Calculated properties

Experiment gives MnS (amorphous) a formation enthalpy of -1.11 eV/atom (298 K, precipitated, pink). r2SCAN+rVV10 predicts that MnS (manganese sulfide) (P-3m1) has a formation energy of -1.05 eV/atom. r2SCAN+U predicts that Cu8Al4CrGeO14 (Cm) has a density of 5.51 g/cm³. r2SCAN+U gives VThO3 (Pnma) a volume of 12.7 Å³/atom. r2SCAN meta-GGA predicts that Mn2TiN (I4/mmm) has a magnetic moment of 0.00 μB/atom.